Computed values

Crystal; Theory; Magnetic moment [μB per atom]
NaCl-type MnN; r2SCAN; 0.00